crystal & symmetry & case & theory & remark & result \\
\hline
HfSSe & P3m1 & sheet, 1 layer & DFT (LDA) & doubtful & electron affinity (EA) 5.39 eV \\
LaAu(010) slab & #63 & 5.7 Å thick & DFT-r2SCAN & - & density of states within about 0.2 eV of the Fermi energy 1.087 states/eV per atom \\
Ga$_{3}$Al$_{2}$PSb$_{3}$As & #8 & - & PET-OMat-S (machine-learned potential) & - & VRH shear modulus G 32.99 GPa; E$_{Hill}$ 82.11 GPa; highest zone-center phonon frequency of the computed cell 388.4 1/cm; ΔH$_{mix}$ relative to Ga$_{3}$Al$_{2}$PAs$_{4}$ (Cm) and Ga$_{3}$Al$_{2}$PSb$_{4}$ (Cm) 0.868 meV/atom; Poisson's ratio (Voigt–Reuss–Hill average) 0.244; empirically estimated Vickers hardness 4.981 GPa \\
Se$_{8}$Cl & #5 & dopants far apart & DFT-PBE & - & calculated maximum gap around the Fermi energy 0.969 eV; calculated gap between the highest occupied and lowest unoccupied levels 0.969 eV \\